First-principles data

CH3OH(a) → CH3(a) + OH(a) at the Si-terminated Mo5Si3(110) surface by harmonic transition-state theory on RPBE//rev-vdW-DF2 (remark: a structure isn't fully relaxed) => log10 of the forward rate constant in s⁻¹ at 200 °C 5.1, log10 of the forward rate constant in s⁻¹ at 300 °C 6.6, log10 of the forward rate constant in s⁻¹ at 400 °C 7.7, log10 kb (s⁻¹ per site, unit coverages) at 300 °C -5.4, log10 of the reaction probability per gas-surface collision at 300 °C -11.1
transition state for H diffusion into Si/Ti-terminated Ti5Si3(0001), 10.4 atoms of H per nm² adsorbed (5 per cell), weakest-bound atom between its most favourable site at most 2.15 Å below the surface and its most favourable site 2.15–4.3 Å below, the others remaining on the surface by rev-vdW-DF2 => H height above the topmost atoms of the clean surface -2.65 angstrom, H–Ti nearest-neighbour distance 1.84 angstrom, distance d_H–H to the nearest neighbouring H of the overlayer 3.12 angstrom, QTAIM charge of H -0.71 e
bare monoclinic-phase HfO2 (001) substrate, surface Hf atom (bonded to 5 O, and to Cl of the adsorbate; 1.2 Å below the adsorbate-free surface's top heavy atom; one of 2 alike) beside reacted AlCl3 (split into AlCl2 (on Hf and O) and Cl (on Hf)), coverage = 0.95/nm2 by r²SCAN+rVV10 (remark: the surface is metastable, as it has a lower form; other products may be lower) => smallest bonded Hf–O distance 1.91 angstrom, maximum bond distance r_max(Hf–O) 2.63 angstrom, Hf–Cl(ads) bond length 2.53 angstrom
amorphous gallium-zinc oxide (1:2 Ga:Zn), O atom (bonded to 1 Ga and 2 Zn; 3.15 Å from the defect) at an O vacancy holding one H (charge +1; as H on metal; the missing O was bonded to 1 Ga and 2 Zn; nearest metals Ga at 1.8 Å, Zn at 1.9 Å, Zn at 2.4 Å, Zn at 3.3 Å and Zn at 3.4 Å) by r²SCAN (remark: such values missed their lab check; a learned potential made the glass) => ¹⁷O quadrupolar coupling constant C_Q 5.20 MHz, asymmetry parameter η of the electric field gradient tensor 0.58
(101)-oriented alpha-cristobalite SiO2 with 4.9 Q3 Si-OH surface sites per nm², band of the O-H stretch of weakly hydrogen-bonded OH bonded to Si (the lower in wavenumber of 2 such; one mode per cell) at the reacting site before the step O-H* + Ru(EtCp)(dmpd) → O-Ru(dmpd)* + EtCpH (dmpd = 2,4-dimethylpentadienyl), supercell cross-section 1.6 nm² by r²SCAN+rVV10 (remark: such values missed their lab check in r2SCAN+rVV10) => harmonic wavenumber 3697 cm⁻¹, harmonic wavenumber ν̃ of the deuterated analogue (D instead of H) 2693 cm⁻¹
unsupported (0001) film of hexagonal (P-3m1) La2O3, 6 cation layers thick, subsurface-doped with 1 Al for La per 53 Å² cell (second cation layer), 2×2, clean, cell for indices 3.9 × 3.9 × 6.1 Å by LDA on r²SCAN+rVV10 geometries (remark: not checked against measurements) => solution energy (taking up corundum and giving off hexagonal La2O3) 1.399 eV per Al, change in vacuum-level offset upon doping (face nearer the dopants minus far face) 0.56 eV
gas-phase ligand exchange MoO2F2 + (CH3)3CNH2 → MoO2((CH3)3CNH)F + HF by r²SCAN-D4//ωB97X-D3(BJ) (remark: the same calculation in ωB97M-V missed its lab check on activation energies; the saddle lies below the separated products) => enthalpy of activation at 298 K (singlet pathway, from separated reactants) 12.7 kJ mol⁻¹
β-Ga2O3 (C2/m), C on O's site, charge -1, spin 1/2, on the O site with 3 Ga at a mean 1.87 Å, about Cs symmetry, nucleus: O with 3 Ga at 1.84 to 1.96 Å, 2.99 Å from the atom with the most spin by r²SCAN on HSE06 geometries => ¹⁷O nuclear quadrupole coupling e²Qq/h 6.54 MHz, local spin population from Voronoi analysis 0.032 electrons
gaseous SiF3(OSiH3), name: trifluoro(siloxy)silane by binary-encounter-Bethe (BEB) theory on Hartree-Fock orbitals with an ωB97M-V threshold (remark: this method missed its lab check) => maximum total electron-impact ionization cross section 9.51 Å²
Au₁ on 3% biaxially strained (tensile) monolayer MoS2 by transition-state theory on rev-vdW-DF2 (remark: the same calculation in r2SCAN+rVV10 missed its lab check on barriers; the prefactor is assumed, and may be tenfold off; only a scale, as the barrier is under 3 kT) => site-to-site jump frequency per path along the easiest direction at 25 °C 1.3e+12 s⁻¹, site-to-site jump frequency per path along the easiest direction at 100 °C 2.2e+12 s⁻¹, site-to-site jump frequency per path along the easiest direction at 250 °C 4.4e+12 s⁻¹, site-to-site jump frequency per path along the easiest direction at 400 °C 6.9e+12 s⁻¹
F-terminated Ge(111) with one F per top-layer Ge atom, etch step Cl2(g) → Cl (on its neighbour Ge) + Cl (on the site's own Ge), with the surface's Ge-Ge (the named bond) parted (the first reaction of Cl2 near the Ge-Ge back bond of (*Ge)2GeF2; once the site has reacted with 1 F2), 1.25 nm^2 surface supercell by r²SCAN+rVV10 (remark: not checked against measurements; an adsorbed atom starts beneath the surface) => E_ads before reaction (negative = bound) -0.26 eV, ΔE_rxn (separated reactants → product) -1.70 eV
bare Mo(110), N atom (in C8H20N2Si; bonded to 2 C and Si, and to Mo of the surface) of reacted SiH2(NEt2)2 (split into C8H21N2Si (on Mo) and H (on Mo)), coverage 0.65 per nm² by PBEsol ΔSCF on r²SCAN+rVV10 geometries (remark: its lab check passed, but had no case like this; other products may be lower) => N 1s core-level binding energy (CLBE, Fermi-level reference, aligned to one measured peak) 398.94 eV